Simulation summary

Formula	Space group	System	Method	Remark	Result
α-quartz silica	-	nearest-neighbor B_{Si}–v_{O} pair, charge +1	r2SCAN	such values missed their lab check; an unsure alignment	O 1s binding energy shift relative to defect-free bulk in the initial-state approximation (single atom 2.3 Å from the defect centre) 1.24 eV; Si 2p binding energy shift relative to defect-free bulk in the initial-state approximation (single atom 2.3 Å from the defect centre) 1.81 eV; ΔEB(O 1s) relative to the perfect crystal (initial state, mean of 2 atoms 2.5 Å from the defect centre) 1.35 eV; O 1s binding energy shift relative to defect-free bulk in the initial-state approximation (single atom 2.7 Å from the defect centre) 0.51 eV; O 1s binding energy shift relative to defect-free bulk in the initial-state approximation (single atom 2.9 Å from the defect centre) 0.59 eV; Si 2p binding energy shift relative to defect-free bulk in the initial-state approximation (single atom 3.3 Å from the defect centre) 0.80 eV
monoclinic HfO2	P21/c	C on O's site next to interstitial H, charge +3, on the O site with 3 Hf at 2.04 to 2.14 Å	r2SCAN	such values missed their lab check	initial-state O 1s ΔBE referenced to the defect-free host (1 atom, distance to defect center 3.3 Å, algebraic minimum over 2 nonequivalent sites at that distance) 0.54 eV; initial-state O 1s core-level shift (CLS, binding-energy scale) from pristine bulk for one atom in the shell 3.3 Å from the defect center, higher in value of the shell's 2 site classes 0.72 eV; O 1s binding energy shift relative to defect-free bulk in the initial-state approximation (single atom 4.2 Å from the defect centre) 0.87 eV; O 1s binding energy shift relative to defect-free bulk in the initial-state approximation (single atom 4.4 Å from the defect centre) 0.89 eV